DFT results

DFT-PBEsol run on ordered Sc0.5Ga0.5N in R-3m, #166, ε_biax = +1% in the (0001) plane, all other strains zero finished: mean distance to the nearest neighbour = 2.177 Å, shortest distance from N to its first shell of neighbours = 2.165 Å, longest distance from N to its first shell of neighbours = 2.212 Å
DFT-PBEsol run on HfNbB2 in R-3m, on the lattice of HfNbC2 finished: mean distance to the nearest neighbour = 2.245 Å, mean distance from the B site to its 6 nearest neighbours = 2.262 Å
DFT-PBEsol run on LaScO3 in P-6m2, on the lattice of LaYO3 finished: mean distance to the nearest neighbour = 2.294 Å, mean distance from the Sc site to its 6 nearest neighbours = 2.249 Å
DFT-PBEsol run on NaGe2 in P-3m1, #164, in the unit cell of SrGe2 finished: mean distance to the nearest neighbour = 2.740 Å, mean distance from the Na site to its 6 nearest neighbours = 3.173 Å
DFT-PBEsol run on Hf2TiN3 in P-3m1, #164, in the unit cell of Hf2TiC3 finished: mean distance to the nearest neighbour = 2.243 Å, mean distance from the N site to its 6 nearest neighbours = 2.255 Å
DFT-PBEsol run on NiSi2 in Fm-3m, +1.5% shear strain between [001] and [110] finished: mean distance to the nearest neighbour = 2.325 Å, shortest distance from Ni to its first shell of neighbours = 2.325 Å, longest distance from Ni to its first shell of neighbours = 2.341 Å
DFT-PBEsol run on Pt (platinum), ε_biax = +2.4% in the (001) plane, all other strains zero finished: mean distance to the nearest neighbour = 2.804 Å, shortest distance from Pt to its first shell of neighbours = 2.804 Å, longest distance from Pt to its first shell of neighbours = 2.837 Å
DFT (r2SCAN) run on MgCN2 (magnesium cyanamide) in R-3m, #166, ε_biax = +2.4% in the (0001) plane, all other strains zero finished: mean distance to the nearest neighbour = 1.479 Å, shortest distance from N to its first shell of neighbours = 1.229 Å, longest distance from N to its first shell of neighbours = 1.229 Å
DFT-PBEsol run on fluorite-type niobium dihydride in Fm-3m, #225, +2.4% strain along [001], no Poisson relaxation finished: mean distance to the nearest neighbour = 1.972 Å, shortest distance from Nb to its first shell of neighbours = 1.972 Å, longest distance from Nb to its first shell of neighbours = 1.972 Å
DFT-PBEsol run on wurtzite HgTe in P63mc, on the lattice of CdTe finished: mean distance to the nearest neighbour = 2.810 Å, mean distance from the Hg site to its 4 nearest neighbours = 2.812 Å
DFT-PBEsol run on TiRuCN in P3m1, #156, in the unit cell of TiNbCN finished: mean distance to the nearest neighbour = 2.037 Å, mean distance from the Ru site to its 6 nearest neighbours = 2.232 Å
DFT-PBEsol run on MoCo2Al in P4/mmm, #123, in the unit cell of NbCo2Al finished: mean distance to the nearest neighbour = 2.509 Å, mean distance from the Mo site to its 12 nearest neighbours = 2.669 Å
DFT-PBEsol run on Ru2GeTa in P4/mmm (remark: doubtful) finished: mean distance to the nearest neighbour = 2.645 Å, lattice constant a = 3.109 Å, lattice constant c = 6.014 Å, mean distance from the Ta site to its 8 nearest neighbours = 2.703 Å
DFT-PBEsol run on Pt2Ga3 in P-3m1, #164, in the unit cell of Ni2Ga3 finished: mean distance to the nearest neighbour = 2.354 Å, mean distance from the Pt site to its 11 nearest neighbours = 2.552 Å
DFT-PBEsol run on ringwoodite (magnesium orthosilicate), ε_biax = +1.6% in the (001) plane, all other strains zero finished: mean distance to the nearest neighbour = 1.794 Å, shortest distance from O to its first shell of neighbours = 1.684 Å, longest distance from O to its first shell of neighbours = 1.684 Å
DFT (r2SCAN) run on AuIn2Sn in P-6m2, #187, in the unit cell of AuAg2Sn finished: mean distance to the nearest neighbour = 2.877 Å, mean distance from the In site to its 12 nearest neighbours = 3.025 Å
DFT-PBEsol run on PbZnS2 in P-4m2, #115, in the unit cell of CdZnS2 finished: mean distance to the nearest neighbour = 2.333 Å, mean distance from the Pb site to its 4 nearest neighbours = 2.656 Å
DFT-PBEsol run on fcc calcium, under +4.5% shear between [001] and [110] finished: mean distance to the nearest neighbour = 3.796 Å, shortest distance from Ca to its first shell of neighbours = 3.796 Å, longest distance from Ca to its first shell of neighbours = 3.918 Å
DFT-PBEsol run on wurtzite AlN in P63mc, -2.25% uniaxial strain along [11-20], other dimensions held finished: mean distance to the nearest neighbour = 1.875 Å, shortest distance from N to its first shell of neighbours = 1.875 Å, longest distance from N to its first shell of neighbours = 1.894 Å
DFT-PBEsol run on TiTaCN in P3m1, #156, in the unit cell of ZrTaCN finished: mean distance to the nearest neighbour = 2.224 Å, mean distance from the Ti site to its 6 nearest neighbours = 2.251 Å
DFT-PBEsol run on LiZnN in F-43m, +3% biaxial strain in the (111) plane, other dimensions held finished: mean distance to the nearest neighbour = 2.102 Å, shortest distance from Zn to its first shell of neighbours = 2.105 Å, longest distance from Zn to its first shell of neighbours = 2.160 Å
DFT-PBEsol run on CaZn2As2 in P-3m1, #164, in the unit cell of CaZn2Sb2 finished: mean distance to the nearest neighbour = 2.770 Å, mean distance from the As site to its 4 nearest neighbours = 2.656 Å
DFT (r2SCAN) run on Nb3Al in Immm, on the lattice of Mo3Al finished: mean distance to the nearest neighbour = 2.663 Å, mean distance from the Nb site to its first shell of neighbours = 2.847 Å
DFT-PBEsol run on NiCu2In in F-43m, #216, in the unit cell of NiCu2Al finished: mean distance to the nearest neighbour = 2.469 Å, mean distance from the In site to its 8 nearest neighbours = 2.469 Å
DFT-PBEsol run on Ru3Al in Fm-3m, #225, in the unit cell of Cu3Al finished: mean distance to the nearest neighbour = 2.497 Å, mean distance from the Ru site to its 8 nearest neighbours = 2.497 Å
DFT-PBEsol run on ZnO (zinc(II) oxide), ε_biax = -2.4% in the (0001) plane, all other strains zero finished: mean distance to the nearest neighbour = 1.939 Å, shortest distance from O to its first shell of neighbours = 1.939 Å, longest distance from O to its first shell of neighbours = 1.941 Å
DFT-PBEsol run on AlB2-type hafnium diboride in P6/mmm, #191, under +4.5% shear between [1-100] and [11-20] finished: mean distance to the nearest neighbour = 2.004 Å, shortest distance from Hf to its first shell of neighbours = 2.471 Å, longest distance from Hf to its first shell of neighbours = 2.520 Å
DFT-PBEsol run on α-tin, ε_biax = +3% in the (001) plane, all other strains zero finished: mean distance to the nearest neighbour = 2.889 Å, shortest distance from Sn to its first shell of neighbours = 2.889 Å, longest distance from Sn to its first shell of neighbours = 2.889 Å
DFT-PBEsol run on AlB2N2P in I-4m2, +2.4% biaxial strain in the (001) plane, other dimensions held finished: mean distance to the nearest neighbour = 1.799 Å, shortest distance from Al to its first shell of neighbours = 1.889 Å, longest distance from Al to its first shell of neighbours = 1.889 Å
DFT-PBEsol run on CdSnSeTe in P3m1, on the lattice of CdZnSeTe finished: mean distance to the nearest neighbour = 2.554 Å, mean distance from the Sn site to its 4 nearest neighbours = 2.663 Å
DFT-PBEsol run on RhCuAl in F-43m, #216, in the unit cell of AgCuAl finished: mean distance to the nearest neighbour = 2.525 Å, mean distance from the Rh site to its 4 nearest neighbours = 2.525 Å
DFT-PBEsol run on AlSb (aluminum antimonide), +3% strain along [001], no Poisson relaxation finished: mean distance to the nearest neighbour = 2.692 Å, shortest distance from Al to its first shell of neighbours = 2.692 Å, longest distance from Al to its first shell of neighbours = 2.692 Å